r²SCAN on HSE06 geometries gives Ru at the Si position in 4H-SiC [P6_3mc] (4H polytype, charge -1, spin 1/2, on the hexagonal site of Si, about Cs symmetry, nucleus: Si with 4 C at 1.86 to 1.90 Å, 3.09 Å from the atom with the most spin) a spin-up minus spin-down electron count in the atom's Voronoi cell of 0.034 electrons.